## gas-phase Co(acac)2 + O -> Co(CH₃C(O)CHC(CH₂)O)(acac) + OH, acac: acetylacetonate
r2SCAN-D4//ωB97X-D3(BJ) results
remark: the same calculation in ωB97M-V missed its lab check on transition metals' reaction enthalpies
reaction enthalpy at 298 K: -67.8 kJ/mol

## bare cubic TaN(100), distorted, N atom (bonded to H, C and Si, and to Ta of the surface; one of 2 alike) of intact adsorbed SiH2(NHtBu)2, coverage 0.65 per nm²
r2SCAN ΔSCF on r2SCAN+rVV10 geometries results
remark: not checked against measurements; the thin slab distorts; the surface is metastable, as it has a lower form; the slab is probably too thin, so it may be 0.4 eV off; the hole is probably overscreened in this small cell
core-level N 1s binding-energy shift (relative to N bonded to H, C and Si in gaseous SiH2(NHtBu)2, after adding the adsorbate-free surface's work function): -0.37 eV
final-state (screening) part of the N 1s shift (relative to N bonded to H, C and Si in gaseous SiH2(NHtBu)2, after adding the adsorbate-free surface's work function): -2.33 eV

## A-La₂O₃, Sb_La, spin magnetic moments of 0 and 1 μB in charge states +2 and +1, respectively, metastable in charge state +2
HISS results
remark: one charge is never the lowest (negative U); from an extrapolated curve; such barriers missed their lab check, and real ones can be far lower
classical capture barrier from the configuration-coordinate curves (electron capture at charge +2): 0.32 eV

## HfO₂ (polar orthorhombic Pca2₁) doped with Sc on 6.25% of the cation sublattice and charge-balanced by vacancies on 1.56% of O sites, (111) thin film, -3% epitaxial strain, one Hf₃₀Sc₂O₆₃ SQS supercell, lowest unconstrained path found for ferroelectric switching of 32 f.u.
HSE06 on r2SCAN+rVV10 geometries results
theoretical band gap (at the transition state): 5.50 eV